crystal & case & functional & remark & stable charge with the Fermi level at the VBM of 4H-SiC [e] & stable charge with the Fermi level at the CBM of 4H-SiC [e] \\
\hline
C interstitial near the polar-face interfaces of SiO$_{2}$ on 4H-SiC, model 3 & interface 2, SiO$_{2}$ against the C face ((000$\bar{1}$)) of 4H-SiC, 5.4 Å into the 4H-SiC, bonded to 1 C and 2 Si when charged +2, to 4 Si when charged -2 & hybrid DFT (HSE06) & one site in one model; shallow levels aren't counted; the defect moves or rebonds away from this site; its depth differs with its charge & 2 & -2 \\